DFT results

r2SCAN on HSE06 geometries gives C on O's site next to Sc on Hf's site in monoclinic HfO2 [P21/c] (charge +2, spin 1/2, on the O site with 3 Hf at a mean 2.08 Å, about C1 symmetry, nucleus: O with 4 Hf at 2.11 to 2.29 Å, 2.54 Å from the atom with the most spin) (remark: in a test radical the isotropic part was over 25% off the all-electron value) an isotropic hyperfine interaction with the oxygen-17 nucleus of -12.9 MHz and an A_dip(¹⁷O) (A∥ = A_iso + 2A_dip) of -3.07 MHz.
DD-PBE0 on HSE06 geometries gives the N_O–Li_Mg pair in magnesium oxide [#225] (charge +1, spin 1/2, about C1 symmetry, nucleus: O with 5 Mg at 2.02 to 2.07 Å and 1 Li at 2.22 Å, 2.74 Å from the atom with the most spin) (remark: this charge is never the stable one) an isotropic hyperfine interaction with the oxygen-17 nucleus of -2.58 MHz, an A_dip(¹⁷O) (A∥ = A_iso + 2A_dip) of -3.02 MHz, a C_Q(¹⁷O) of 1.09 MHz and a site spin magnetisation (Voronoi-cell integration) of 0.015 electrons.
r2SCAN on HSE06 geometries predicts that the Zn_Al–C_Al pair in sapphire (alumina) (charge +1, spin 1/2, about C1 symmetry, nucleus: O with 4 Al at 1.84 to 1.98 Å, 2.63 Å from the atom with the most spin) (remark: in a test radical the isotropic part was over 25% off the all-electron value) has an isotropic hyperfine interaction with the oxygen-17 nucleus of -1.60 MHz and an A_dip(¹⁷O) (A∥ = A_iso + 2A_dip) of -3.63 MHz.
PBEsol on HSE06 geometries predicts that the La_Zr–F_O pair in zircon-type ZrSiO4 (charge +1, spin 1/2, about C1 symmetry, nucleus: O with 1 Si at 1.66 Å and 2 Zr at 2.21 to 2.30 Å, 2.26 Å from the atom with the most spin) (remark: the defect's images may have set the spin's place) has an isotropic hyperfine interaction with the oxygen-17 nucleus of -33.6 MHz, an A_dip(¹⁷O) (A∥ = A_iso + 2A_dip) of -49.4 MHz and a site spin magnetisation (Voronoi-cell integration) of 0.311 electrons.
HSE06 hybrid DFT gives the La_Zr–Hf_Zr pair in m-zirconia (charge 0, spin 1/2, about C1 symmetry, nucleus: O with 3 Zr at 2.06 to 2.16 Å, 4.96 Å from the atom with the most spin) (remark: a lower, rearranged state exists) an isotropic hyperfine interaction with the oxygen-17 nucleus of -1.99 MHz, an A_dip(¹⁷O) (A∥ = A_iso + 2A_dip) of -2.43 MHz, a C_Q(¹⁷O) of -0.68 MHz, a quadrupole asymmetry parameter of 0.76, a site spin magnetisation (Voronoi-cell integration) of 0.013 electrons and a p contribution to the site's PAW-sphere spin magnetisation of 0.012 electrons.
r2SCAN on HSE06 geometries predicts that a Sr_Ga center in β-gallium oxide [#12] (charge 0, spin 1/2, on the Ga site with 6 O at a mean 2.00 Å, about C1 symmetry, nucleus: O with 2 Ga at 1.90 to 2.09 Å and 1 Sr at 2.39 Å, with the most spin) (remark: a lower, rearranged state exists; in a test radical the isotropic part was over 25% off the all-electron value) has an isotropic hyperfine interaction with the oxygen-17 nucleus of -108 MHz and an A_dip(¹⁷O) (A∥ = A_iso + 2A_dip) of -90.2 MHz.
DD-PBE0 on HSE06 geometries predicts that Ta on Hf's site next to interstitial O in HfZrO4 [Pc] (polar orthorhombic phase, Hf and Zr in alternate (001) planes, charge -2, spin 1/2, about C1 symmetry, nucleus: O with 2 Zr at 2.07 to 2.17 Å, 1 Hf at 2.08 Å and 1 Ta at 2.65 Å, 2.65 Å from the atom with the most spin) has an isotropic hyperfine interaction with the oxygen-17 nucleus of -3.99 MHz, an A_dip(¹⁷O) (A∥ = A_iso + 2A_dip) of -0.49 MHz, a C_Q(¹⁷O) of -1.25 MHz and a site spin magnetisation (Voronoi-cell integration) of 0.008 electrons.
HSE06 hybrid DFT predicts that an Os_Ti center in tetragonal strontium titanate [#140] (charge +3, spin 1/2, about C1 symmetry, nucleus: O with 1 Os at 1.82 Å, 1 Ti at 2.22 Å and 2 Sr at 2.77 to 2.82 Å, 1.82 Å from the atom with the most spin) (remark: some of the distortion may be the host's own) has an isotropic hyperfine interaction with the oxygen-17 nucleus of 2.17 MHz, an A_dip(¹⁷O) (A∥ = A_iso + 2A_dip) of -2.33 MHz, a C_Q(¹⁷O) of -1.22 MHz, a quadrupole asymmetry parameter of 0.03, a site spin magnetisation (Voronoi-cell integration) of -0.026 electrons and a site-projected net spin of s character (PAW sphere) of -0.001 electrons.
HSE06 hybrid DFT predicts that a C_O center in cassiterite (tin dioxide) (charge +3, spin 1/2, about C1 symmetry, nucleus: O with 3 Sn at 2.04 to 2.06 Å, 2.67 Å from the atom with the most spin) (remark: this charge is never the stable one; a lower, rearranged state exists) has an isotropic hyperfine interaction with the oxygen-17 nucleus of -20.0 MHz, an A_dip(¹⁷O) (A∥ = A_iso + 2A_dip) of -8.48 MHz, a C_Q(¹⁷O) of 6.73 MHz, a quadrupole asymmetry parameter of 0.15, a site spin magnetisation (Voronoi-cell integration) of 0.050 electrons and a site-projected net spin of s character (PAW sphere) of 0.003 electrons.
HSE06 hybrid DFT gives a Cr_Ti center in anatase (titanium dioxide) (charge 0, spin 1, about C2v symmetry, nucleus: O with 3 Ti at 1.93 to 1.98 Å, 3.8 Å from the atom with the most spin, mean of 4 alike) an isotropic hyperfine interaction with the oxygen-17 nucleus of 0.33 MHz, an A_dip(¹⁷O) (A∥ = A_iso + 2A_dip) of 0.20 MHz, a C_Q(¹⁷O) of -1.28 MHz, a quadrupole asymmetry parameter of 0.58, a site spin magnetisation (Voronoi-cell integration) of -0.003 electrons and a p contribution to the site's PAW-sphere spin magnetisation of -0.002 electrons.
PBEsol on HSE06 geometries predicts that the S_O–C_Si pair in alpha-quartz silica [#154] (charge +1, spin 1/2, about C1 symmetry, nucleus: O with 2 Si at 1.61 Å, 2.88 Å from the atom with the most spin) has an isotropic hyperfine interaction with the oxygen-17 nucleus of -7.07 MHz, an A_dip(¹⁷O) (A∥ = A_iso + 2A_dip) of -7.52 MHz, a C_Q(¹⁷O) of -4.42 MHz and a site spin magnetisation (Voronoi-cell integration) of 0.046 electrons.
r2SCAN on HSE06 geometries gives the Sr_La–F_O pair in hexagonal lanthanum oxide (charge +1, spin 1/2, on the O site with 6 La at a mean 2.73 Å, about C1 symmetry, nucleus: O with 4 La at 2.36 to 2.52 Å, 2.98 Å from the atom with the most spin) (remark: a lower, rearranged state exists; in a test radical the isotropic part was over 25% off the all-electron value) an isotropic hyperfine interaction with the oxygen-17 nucleus of -11.1 MHz and an A_dip(¹⁷O) (A∥ = A_iso + 2A_dip) of -13.1 MHz.
HSE06 hybrid DFT gives the Si_Ge–Ga_Ge pair in rutile germanium dioxide [#136] (charge +1, spin 1, about Cs symmetry, nucleus: O with 3 Ge at 1.89 to 1.90 Å, 2.64 Å from the atom with the most spin, mean of 2 alike) an isotropic hyperfine interaction with the oxygen-17 nucleus of -2.02 MHz, an A_dip(¹⁷O) (A∥ = A_iso + 2A_dip) of -2.77 MHz, a C_Q(¹⁷O) of 7.75 MHz, a quadrupole asymmetry parameter of 0.18, a site spin magnetisation (Voronoi-cell integration) of 0.028 electrons and a site-projected net spin of s character (PAW sphere) of 0.001 electrons.
HSE06 hybrid DFT gives Ag on Zn's site next to Na on Zn's site in wurtzite ZnO [P63mc] (charge -1, spin 1/2, about Cs symmetry, nucleus: O with 2 Zn at 1.92 Å, 1 Ag at 2.02 Å and 1 Na at 2.25 Å, 2.02 Å from the atom with the most spin) (remark: sensitive to the k-mesh) an isotropic hyperfine interaction with the oxygen-17 nucleus of -36.3 MHz, an A_dip(¹⁷O) (A∥ = A_iso + 2A_dip) of -46.3 MHz, a C_Q(¹⁷O) of -5.84 MHz, a quadrupole asymmetry parameter of 0.85, a site spin magnetisation (Voronoi-cell integration) of 0.285 electrons and a site-projected net spin of s character (PAW sphere) of 0.007 electrons.
HSE06 hybrid DFT predicts that Ni on Y's site in cubic Y2O3 [Ia-3] (charge -2, spin 1/2, on the Y site with 6 O at a mean 2.28 Å, about C1 symmetry, nucleus: O with 4 Y at 2.25 to 2.31 Å, 3.64 Å from the atom with the most spin) has an isotropic hyperfine interaction with the oxygen-17 nucleus of 2.75 MHz, an A_dip(¹⁷O) (A∥ = A_iso + 2A_dip) of 0.42 MHz, a C_Q(¹⁷O) of -0.74 MHz, a quadrupole asymmetry parameter of 0.73, a site spin magnetisation (Voronoi-cell integration) of -0.010 electrons and a p contribution to the site's PAW-sphere spin magnetisation of -0.002 electrons.
r2SCAN on HSE06 geometries predicts that the V_O–Ti_Hf pair in hafnium silicate [#141] (charge +1, spin 1/2, about Cs symmetry, nucleus: O with 1 Si at 1.62 Å, 1 Ti at 2.02 Å and 1 Hf at 2.20 Å, 2.02 Å from the atom with the most spin) (remark: in a test radical the isotropic part was over 25% off the all-electron value) has an isotropic hyperfine interaction with the oxygen-17 nucleus of 3.32 MHz and an A_dip(¹⁷O) (A∥ = A_iso + 2A_dip) of -1.60 MHz.
r2SCAN on HSE06 geometries predicts that the V_In–Zr_In pair in cubic indium oxide (charge -1, spin 1/2, on the In site with 6 O at a mean 2.18 Å and the In site with 6 O at a mean 2.19 Å, about C1 symmetry, nucleus: O with 4 In at 2.14 to 2.27 Å, 2.67 Å from the atom with the most spin) (remark: this charge is never the stable one; in a test radical the isotropic part was over 25% off the all-electron value) has an isotropic hyperfine interaction with the oxygen-17 nucleus of -5.39 MHz and an A_dip(¹⁷O) (A∥ = A_iso + 2A_dip) of -9.62 MHz.